Calculated properties

At the transition-state theory on r²SCAN+rVV10 level, a single Pt adatom at a type-A step edge (square microfacet) of Ag(111) (remark: this method missed its lab check on barriers; the adatom is metastable, as it's lower once it enters or rearranges the surface; the prefactor is assumed, and may be tenfold off; only a scale, as the barrier is under 3 kT) shows a step-edge exchange rate per path for adatom descent at 25 °C of 9.1e+10 s⁻¹, a step-edge exchange rate per path for adatom descent at 100 °C of 1.6e+11 s⁻¹, a step-edge exchange rate per path for adatom descent at 250 °C of 2.9e+11 s⁻¹ and a step-edge exchange rate per path for adatom descent at 400 °C of 4.1e+11 s⁻¹. According to transition-state theory on r²SCAN+rVV10, a single Sn adatom at a close-packed step on vicinal Au(100) (remark: this method missed its lab check on barriers; the prefactor is assumed, and may be tenfold off) has a step-edge exchange rate per path for adatom descent at 25 °C of 26 s⁻¹, a step-edge exchange rate per path for adatom descent at 100 °C of 4100 s⁻¹, a step-edge exchange rate per path for adatom descent at 250 °C of 1.3e+06 s⁻¹ and a step-edge exchange rate per path for adatom descent at 400 °C of 3.1e+07 s⁻¹. According to transition-state theory on PBEsol with r²SCAN+rVV10's prefactor, a single Zr adatom at a close-packed step of Pt(100) (remark: the same calculation in r2SCAN+rVV10 missed its lab check on barriers; the adatom is metastable, as it's lower once it enters or rearranges the surface; the prefactor is assumed, and may be tenfold off) has a step-edge exchange rate per path for adatom descent at 25 °C of 1700 s⁻¹, a step-edge exchange rate per path for adatom descent at 100 °C of 120000 s⁻¹, a step-edge exchange rate per path for adatom descent at 250 °C of 1.6e+07 s⁻¹ and a step-edge exchange rate per path for adatom descent at 400 °C of 2.4e+08 s⁻¹. According to transition-state theory on RPBE with r²SCAN+rVV10's prefactor, a single Hf adatom at a close-packed step on vicinal Ir(100) (remark: the same calculation in r2SCAN+rVV10 missed its lab check on barriers; the prefactor is assumed, and may be tenfold off) has a step-edge exchange rate per path for adatom descent at 25 °C of 2.4e-12 s⁻¹, a step-edge exchange rate per path for adatom descent at 100 °C of 1.5e-07 s⁻¹, a step-edge exchange rate per path for adatom descent at 250 °C of 0.047 s⁻¹ and a step-edge exchange rate per path for adatom descent at 400 °C of 52 s⁻¹. At the transition-state theory on r²SCAN+rVV10 with PBEsol's prefactor level, a lone Ir adatom on stepped Zr(0001) at the B step (triangular microfacet) (remark: this method missed its lab check on barriers; the slab's magnetism may be an artefact; the prefactor is assumed, and may be tenfold off) shows a step-edge exchange rate per path for adatom descent at 25 °C of 1.5e+07 s⁻¹, a step-edge exchange rate per path for adatom descent at 100 °C of 1.7e+08 s⁻¹, a step-edge exchange rate per path for adatom descent at 250 °C of 2.8e+09 s⁻¹ and a step-edge exchange rate per path for adatom descent at 400 °C of 1.3e+10 s⁻¹. At the transition-state theory on RPBE with r²SCAN+rVV10's prefactor level, a single Al adatom at an Zn-substituted B-type step of Al(111), with every second edge atom replaced by Zn (remark: the same calculation in r2SCAN+rVV10 missed its lab check on barriers; the adatom is metastable, as it's lower once it enters or rearranges the surface; the added element's arrangement is assumed; the prefactor is assumed, and may be tenfold off) shows a step-edge exchange rate per path for adatom descent at 25 °C of 1.7e+09 s⁻¹, a step-edge exchange rate per path for adatom descent at 100 °C of 7.9e+09 s⁻¹, a step-edge exchange rate per path for adatom descent at 250 °C of 4.5e+10 s⁻¹ and a step-edge exchange rate per path for adatom descent at 400 °C of 1.2e+11 s⁻¹. At the transition-state theory on RPBE with PBEsol's prefactor level, a single Ti adatom at a close-packed step on vicinal V(110) (remark: the same calculation in r2SCAN+rVV10 missed its lab check on barriers; the prefactor is assumed, and may be tenfold off) shows a step-edge exchange rate per path for adatom descent at 25 °C of 6.5e+06 s⁻¹, a step-edge exchange rate per path for adatom descent at 100 °C of 9.3e+07 s⁻¹, a step-edge exchange rate per path for adatom descent at 250 °C of 1.9e+09 s⁻¹ and a step-edge exchange rate per path for adatom descent at 400 °C of 1e+10 s⁻¹. According to transition-state theory on r²SCAN+rVV10, a single Ti adatom at a type-A step edge (square microfacet) of Cu(111) (remark: this method missed its lab check on barriers; the adatom is metastable, as it's lower once it enters or rearranges the surface; the prefactor is assumed, and may be tenfold off) has a step-edge exchange rate per path for adatom descent at 25 °C of 2100 s⁻¹, a step-edge exchange rate per path for adatom descent at 100 °C of 120000 s⁻¹, a step-edge exchange rate per path for adatom descent at 250 °C of 1.3e+07 s⁻¹ and a step-edge exchange rate per path for adatom descent at 400 °C of 1.7e+08 s⁻¹. At the transition-state theory on r²SCAN+rVV10 with PBEsol's prefactor level, a single Pt adatom at a type-A step edge (square microfacet) of Rh(111) (remark: this method missed its lab check on barriers; the slab's magnetism may be an artefact; the prefactor is assumed, and may be tenfold off) shows a step-edge exchange rate per path for adatom descent at 25 °C of 290000 s⁻¹, a step-edge exchange rate per path for adatom descent at 100 °C of 6.4e+06 s⁻¹, a step-edge exchange rate per path for adatom descent at 250 °C of 2.2e+08 s⁻¹ and a step-edge exchange rate per path for adatom descent at 400 °C of 1.6e+09 s⁻¹. According to transition-state theory on PBEsol, a single Nb adatom at a B step (with a triangular microfacet) of Pd(111) (remark: the same calculation in r2SCAN+rVV10 missed its lab check on barriers; the adatom is metastable, as it's lower once it enters or rearranges the surface; the program warned about an electronic state; the prefactor is assumed, and may be tenfold off; only a scale, as the barrier is under 3 kT) has a step-edge exchange rate per path for adatom descent at 250 °C of 4.5e+11 s⁻¹ and a step-edge exchange rate per path for adatom descent at 400 °C of 7.3e+11 s⁻¹.